First-principles data

Calculations on BaSr2CdSb2O [#107] with MACE-MPA-0 (machine-learned potential) yield a lowest optical phonon frequency at Γ (imaginary shown as negative) of -52.53 cm-1.
With PET-OMat-S (machine-learned potential), we obtain for FeCo3Ag [#63] a lowest optical phonon frequency at Γ (imaginary shown as negative) of 102.5 cm-1.
With MACE-MPA-0+D3(BJ) (machine-learned potential), we obtain for C7H10O5 [#1] (at 4 GPa) (remark: doubtful: it relaxed to a cell whose proportions differ from the given one's by over 8%) a lowest optical phonon frequency at Γ (imaginary shown as negative) of 88.13 cm-1.
With DFT-PBEsol, we obtain for AlNbF8 [#38] a lowest optical phonon frequency at Γ (imaginary shown as negative) of 21.25 cm-1, a mean electronic dielectric constant ε∞ of 2.151 and an orientationally averaged refractive index in the long-wavelength limit of 1.466.
Calculations on α-NbO2 with DFT-HSE06 yield a lowest optical phonon frequency at Γ (imaginary shown as negative) of 75.56 cm-1.
Calculations on ScInAl2N4 [C2/m] with PET-OMat-S (machine-learned potential) yield a lowest optical phonon frequency at Γ (imaginary shown as negative) of 162.2 cm-1.
Calculations on RhPt6Ag3 [#156] with MACE-MPA-0 (machine-learned potential) yield a lowest optical phonon frequency at Γ (imaginary shown as negative) of 14.69 cm-1.
With MACE-MPA-0 (machine-learned potential), we obtain for Ta8CoPd3 [P4/mmm] a lowest optical phonon frequency at Γ (imaginary shown as negative) of 23.83 cm-1.
With PET-OMat-S (machine-learned potential), we obtain for BaCo3Ni2 [#191] a lowest optical phonon frequency at Γ (imaginary shown as negative) of 48.59 cm-1.
Calculations on C6H16ClIN2Zn [#15] (at 3 GPa) with SevenNet-l3i5+D3(BJ) (machine-learned potential) yield a lowest optical phonon frequency at Γ (imaginary shown as negative) of 25.06 cm-1.
Calculations on Sn2Si4C3Ge3 [#25] with MACE-MPA-0 (machine-learned potential) yield a lowest optical phonon frequency at Γ (imaginary shown as negative) of 64.99 cm-1.
Calculations on ludlamite (H8Fe3P2O12) with DFT-PBEsol yield a lowest optical phonon frequency at Γ (imaginary shown as negative) of -82.94 cm-1.
With PET-OMat-S (machine-learned potential), we obtain for CrNbO3 [#167] a lowest optical phonon frequency at Γ (imaginary shown as negative) of -101.0 cm-1.
With DFT (LDA), we obtain for PdInSn4 [#123] a lowest optical phonon frequency at Γ (imaginary shown as negative) of 43.22 cm-1.
Calculations on Pb2CdSeO6 [#225] with SevenNet-0 (machine-learned potential) yield a lowest optical phonon frequency at Γ (imaginary shown as negative) of -182.4 cm-1.
With SevenNet-0+D3(BJ) (machine-learned potential), we obtain for Ba2ScBiPb2O9 [#65] a lowest optical phonon frequency at Γ (imaginary shown as negative) of -195.1 cm-1.
Calculations on ordered TiSe0.75S0.25 [#5] with GFN1-xTB (tight binding) yield a lowest optical phonon frequency at Γ (imaginary shown as negative) of -29.37 cm-1.
With PET-OMat-S (machine-learned potential), we obtain for TiW3Co8 [#156] a lowest optical phonon frequency at Γ (imaginary shown as negative) of -35.41 cm-1.
With DFT-PBEsol, we obtain for Cd4SSe2Te [#121] a lowest optical phonon frequency at Γ (imaginary shown as negative) of 40.52 cm-1.
With DFT-r2SCAN, we obtain for VRuCo2 [#123] a lowest optical phonon frequency at Γ (imaginary shown as negative) of 182.5 cm-1.
Calculations on Ag2Sb2MnTe6 [#12] with MACE-MPA-0 (machine-learned potential) yield a lowest optical phonon frequency at Γ (imaginary shown as negative) of 36.23 cm-1.
With r2SCAN+D3(BJ), we obtain for C28H16S2 [#14] (at 1.5 GPa) a lowest optical phonon frequency at Γ (imaginary shown as negative) of 23.82 cm-1.
With SevenNet-0 (machine-learned potential), we obtain for MgMoN2 [#166] a lowest optical phonon frequency at Γ (imaginary shown as negative) of 160.9 cm-1.
With DFT-HSE06, we obtain for YOs3B2 [P6/mmm] a lowest optical phonon frequency at Γ (imaginary shown as negative) of -40.46 cm-1.
Calculations on Sc4NO3 [Pm-3m] with DFT-HSE06 yield a lowest optical phonon frequency at Γ (imaginary shown as negative) of 225.7 cm-1.
Calculations on Ba2GaTe4 [#11] with PET-OMAD-S (machine-learned potential) yield a lowest optical phonon frequency at Γ (imaginary shown as negative) of 31.45 cm-1.
With DFT-r2SCAN, we obtain for LuRhIn5 [#123] a lowest optical phonon frequency at Γ (imaginary shown as negative) of 61.76 cm-1, a R(589 nm) of 59.67 %, a refractive index n (λ = 589 nm) of 3.206, a k at 589 nm of 3.756, a refractive index n (λ = 193 nm) of 1.145 and a k at 193 nm of 2.227.
Calculations on C10H10Fe [P21/c] with rVV10 yield a lowest optical phonon frequency at Γ (imaginary shown as negative) of 44.66 cm-1.
With HSEsol, we obtain for IrGe [P63mc] a lowest optical phonon frequency at Γ (imaginary shown as negative) of -34.85 cm-1.
Calculations on USi3 [#221] with DFT-HSE06 yield a lowest optical phonon frequency at Γ (imaginary shown as negative) of 190.4 cm-1.
Calculations on tetragonal CaTiO3 with DFT-r2SCAN yield a lowest optical phonon frequency at Γ (imaginary shown as negative) of -106.1 cm-1.
With MACE-MPA-0 (machine-learned potential), we obtain for BiY2FeO6 [R3] (remark: not the ground state) a lowest optical phonon frequency at Γ (imaginary shown as negative) of 102.8 cm-1.